Formula  System  Functional  Remark  Result
SiFN(CH$_{3}$)$_{2}$* → N(CH$_{3}$)$_{2}$* + SiF* on the Si/Ti-terminated C54-TiSi$_{2}$(131) surface, indexed with a < b < c  -  rev-vdW-DF2  -  N-Si distance in the transition state (breaking bond) 2.45 Å; magnitude of the transition state's imaginary frequency (rigid slab) 127 cm-1; net Bader charge on the adsorbate in the transition state -0.57 e; zero-point correction to the forward barrier -0.04 eV
F on N's site with added H near the interface of Al2O3 on GaN(0001)  6.2 Å from the Al$_{2}$O$_{3}$/Ga-face GaN(0001) interface (interface 1), on the GaN side  TASK  one site in one model; one charge is only metastable; its depth differs with its charge; the same calculation in HSE06 missed its lab check  transition level above valence band of GaN (+2/+1) -0.56 eV
CH$_{3}$Br_ad → CH$_{3}$_ad + Br_ad on the (010) facet of ScSi terminated by both Sc and Si (axis lengths c < a < b)  -  RPBE//rev-vdW-DF2  -  activation barrier from the adsorbed reactant 0.03 eV; energy of the transition state relative to the gas-phase reactant -0.16 eV
the reactant complex of the gas-phase protolysis BBr3 + PH3 → BBr2PH2 + HBr  singlet  PW6B95-D3(BJ)//ωB97X-D3(BJ)  not checked against measurements  enthalpy at 298 K relative to the separated reactants -44.3 kJ/mol
Zr_i in amorphous Ta$_{50}$Si$_{20}$N$_{30}$  relaxed from the largest voids, site-averaged  RPBE on r2SCAN geometries  not checked against measurements; a learned potential made the glass  solution energy (against bulk Zr) -0.49 eV
Mg_S in free-standing monolayer 2H-MoS$_{2}$  -  dielectric-dependent range-separated hybrid r2SCAN  such values missed their lab check  transition level above valence band (0/-1) 2.23 eV; transition level below conduction band (0/-1) 0.52 eV; transition level relative to the vacuum level (0/-1) -4.43 eV
pristine (010) face of beta-Ga$_{2}$O$_{3}$  band of the torsion of CH3 bonded to Si (mixed with the rock of CH3 bonded to Si; one mode per cell) at the reacting site after the step SiMe3(NMe2) → SiMe3* + NMe2*, A$_{cell}$ = 1.4 nm²  DFT (PBEsol)  such values missed their lab check in r2SCAN+rVV10; the product may have lower forms; less sure, as it couples to atoms that were held  harmonic wavenumber 301 cm-1
gaseous Re(NH2NH)Cl4  -  ωB97M-V//ωB97X-D3(BJ)  -  ground-state spin multiplicity 3